Simulation summary

## orthorhombic ordered Ge0.5Si0.5O2 in Cmmm, +3% biaxial strain in the (001) plane
DFT (LDA) results
static ε_r: 14.8

## trigonal Mg3P2 in P-3m1
DFT-PBEsol results
density: 2.330 g cm⁻³
mean nearest-neighbour (NN) spacing: 2.579 angstrom
cell length a: 4.137 angstrom
c-axis lattice parameter: 6.485 angstrom
mean P-site bond distance (CN = 7): 2.672 angstrom
lab value: Mg3P2 (Ia-3): density 2.1 g/cm³

## antifluorite Mg2Pb
WC results
remark: doubtful
density of states within about 0.2 eV of the Fermi energy: 0.086 states/eV per atom

## hcp Al
DFT-r2SCAN results
bulk elastic modulus: 89 GPa
lab value: Al (Fm-3m): bulk modulus 70 GPa (typical value)

## Mg3Pb3Zn2S8 in C2/m
HSE06@PBE results
calculated E_g: 1.51 eV

## cubic N4ScTi3 in Pm-3m, +1% biaxial strain in the (001) plane
DFT-PBE results
density: 5.003 g cm⁻³
mean nearest-neighbour (NN) spacing: 2.145 angstrom
shortest N nearest-neighbour distance: 2.145 angstrom
largest N–ligand distance in the first coordination shell: 2.175 angstrom
(001) out-of-plane strain: -0.398 %

## trigonal CGeSn2 in P3m1
DFT (LDA) results
remark: doubtful: it includes the strain energy of another functional's geometry
formation energy per atom: 0.70 eV/atom

## tetragonal AlGaO6W in P-42_1m
DFT-PBE results
calculated E_g: 1.36 eV